coesite (SiO2) (space group C2/c), B substituting for Si (site 2 of 2), 1 in 8
functional: DFT (PBEsol)
length of lattice vector a: 7.093 Å
unit-cell parameter b: 12.32 Å
c: 7.084 Å
average distance from the impurity site to the 4 nearest atoms: 1.460 Å
relative change in volume per atom: -3.372 %